Calculations on NaBa3O2 (Pmmn, orthorhombic) (wavelength: 633, thickness: 10) with r²SCAN yield a minimum principal-axis plasma energy ħω_p,min of 1.69 eV, an ω_p,mid/ω_p,max (principal values) of 0.79, a spectral width of the transparent region above the lowest plasmon frequency of 0.87 eV, an optical reflectance for 633 nm light of 41 %, a negative of the ratio of the real to the imaginary part of the permittivity at 633 nm of 0.32 and a lightness index L* of 66.
Calculations on ReRu2Al3Ge2 (P-4n2) with r²SCAN yield an atomic volume of 15.0 A^3/atom.
With BSE on r2SCAN, we obtain for CAsOF7 (P-1, triclinic) a linear dichroism at the C 1s absorption edge of 29.40 Mb and a BSE depth of the lowest-energy C K-edge XAS peak below the CBM of 7.3 eV.
With r²SCAN, we obtain for Mg6Ti3C2O7 (P-3m1, trigonal) an atomic volume of 9.6 A^3/atom.
Calculations on LaBiAl2O6 (R3, rhombohedral) with HSE yield a calculated E_g^dir of 4.74 eV and a calculated band gap including spin-orbit coupling of 4.01 eV.
With phonons at Γ and the response to a field (r2SCAN+rVV10), we obtain for MgCdSe4 (P21/c) (temperature: 600, bands: hse06, carriers: holes, doping: 19) an ε_static as supplied to AMSET of 12.5 and an effective PO phonon energy ħω_PO of 22 meV.
Calculations on Hf2Ru4SnGe (R-3m) with r²SCAN yield an atomic volume of 15.7 A^3/atom.
With r²SCAN, we obtain for the (112) face of CuAu2TaTe4 (P-42c, tetragonal) a surface energy per unit area of 0.41 J/m^2.
With MPB, on r2SCAN with the gap of HSE06, we obtain for zinc molybdate (C2/m, monoclinic) a min. pitch of two adjacent waveguides operating at 450 nm of 622 nm.
With r2SCAN+rVV10, we obtain for CsInTe2 (I4/mcm, tetragonal) a modulus of elasticity in shear of 12 GPa and a Young modulus of 29 GPa.
With r2SCAN+U with the gap of HSE06, with independent particles, we obtain for Li4WO5 (P-1, triclinic) a k_film(193 nm) of 1.34 and a thin-film refractive index (n) at λ = 193 nm of 2.43.
With r2SCAN+rVV10, we obtain for Sb2Se2S (Pnma, orthorhombic) an atomic volume of 26.4 A^3/atom.